OS<sub>5</sub>W<sub>2</sub> (C2/m, #12) by PET-OMAD-S (machine-learned potential) (remark: doubtful: it relaxed to a cell whose proportions differ from the given one's by over 8%) → bulk modulus 33 GPa
AuBiIn (P6<sub>3</sub>mc, #186), (11-20) slab, 4.5 Å film by GGA-PBEsol → surface energy 0.6 J/m2